PBE0-D3(BJ)//ωB97X-D3(BJ) run on gaseous CH2NHMe, name: methylaminomethyl radical (remark: not checked against measurements; more diffuse functions might bind the anion more; the ion is at best metastable) finished: first VDE of the corresponding monoanion = -0.06 eV
DFT-r2SCAN run on α-Al2O3, pair made of La at the Al position and a H interstitial defect, charge +1, C1 symmetry, local vibrational mode: the 2nd highest of 2, a bend or wag of H across its bond to O finished: kinetic energy distribution (KED) fraction for the H atom in the defect = 0.93, polar angle θ of the displacement relative to c (defect H) = 52 deg